DFT results

* near-interfacial V_O defect containing 2 added H atoms, a-Al2O3 on a-SiO2, 0.5 Å into the amorphous SiO2 from interface 1: HISS (remark: one site in one model; shallow levels aren't counted; the passivant doesn't stay bonded at the defect; includes a wider rearrangement of the stack) stable defect charge at EF − EV = 0, with EV that of a-Al2O3 4 e, equilibrium charge state at EF = EC in a-Al2O3 -2 e